[r2SCAN+SOC] Zr4MoIn3 (P4/mmm), neutral Zr-on-Mo antisite, 32-atom cell: density of states within about 0.4 eV of the Fermi energy = 0.654 states/eV per atom